Simulation summary

rev-vdW-DF2//r2SCAN+rVV10 gives SiH2Cl2 on bare tetragonal rutile TiO2(110) (coverage 0.87 per nm², reacted: split into SiHCl2 (on O and Ti) and H (on O), 1 Si-H bond opened) (remark: not checked against measurements; electrons probably enter the slab's conduction band, so it's sensitive to the cell and method; depends on the slab's thickness; other products may be lower) an E_ads for reactive adsorption from the gas phase (negative if exothermic) of -1.61 eV. r²SCAN gives an isolated 4.05 nm thick (110) slab of Cu (copper) (space group No. 225) (32 atomic layers, 300 K, current along [1-10], by projection on atomic spheres) a ballistic conductance projected onto layer 13 from the top, normalized to the total of 3.2 %, a ballistic conductance projected onto layer 14 from the top, normalized to the total of 3.2 %, a ballistic conductance projected onto layer 15 from the top, normalized to the total of 3.2 % and a ballistic conductance projected onto layer 16 from the top, normalized to the total of 3.2 %. optB88-vdW//rev-vdW-DF2 gives cleavage of hydrogen from surface-bound CH3NH2, with CH3NH and H both staying adsorbed, on TaSi2(10-12) terminated by silicon (remark: the same calculation in rev-vdW-DF2 missed its lab check) an activation barrier relative to the adsorbed reactant of 0.97 eV and a transition-state level on the energy profile, with the gas-phase reactant as zero of -0.07 eV. ωB97M-V//ωB97X-D3(BJ) gives gaseous MoO2(OMe)⁻ (anion of: methoxodioxomolybdenum) a multiplicity of the most stable spin state of 1.